DFT results

crystal, method, remark, activation barrier from the adsorbed reactant [eV]
the reaction Ru(cyclo[C(CH2CH2)CHCHCHCHCH])* → Ru* + cyclo[C(CH2CH2)CHCHCHCHCH]* on Ru(10-15), RPBE//rev-vdW-DF2, "the barrier may be too low, as DFT didn't follow the whole path", 1.35
bond scission of adsorbed SiF3CH3 that gives SiF2CH3* and F* on molybdenum (110), RPBE//rev-vdW-DF2, "DFT didn't follow the whole path; the reactant is unbound in this method, so this means little", 0.71